First-principles data

With r2SCAN+U, we obtain for InLiO2 (space group R-3m) a net moment of 0.00 μB/atom.